- ordered SrZr<sub>0.5</sub>Hf<sub>0.5</sub>O<sub>3</sub> [P4/mmm], pressure: 8 GPa: HSE06@PBE calculated E<sub>g</sub> 5.44 eV
- Ce<sub>3</sub>ZrO<sub>8</sub> [C2/c]: DFT-HSE06 calculated E<sub>g</sub> 3.56 eV